First-principles data

## cubic boron phosphide
r2SCAN+D3(BJ) results
computed band gap E$_{g}$: 1.4 eV
experimental value: band gap 2.0 eV (298 K)

## rhombohedral CdO$_{4}$Zn$_{3}$ [R3m]
PBE results
V/N: 14 Å³/atom

## monoclinic Cd$_{2}$Hg$_{2}$SeTe$_{3}$ [Cm], +1.12% shear, axes [100] and [010]
PET-MAD-S 1.6+D3(BJ) (machine-learned potential) results
strain energy: 0.138 meV atom⁻¹
shear stress τ: 0.113 GPa

## trigonal AsIn$_{3}$P$_{2}$ [P3m1], ε$_{biax}$ = +1.5% in the (0001) plane
SCAN results
strain energy: 4.672 meV atom⁻¹
half-trace of the in-plane stress tensor (compression negative): 2.124 GPa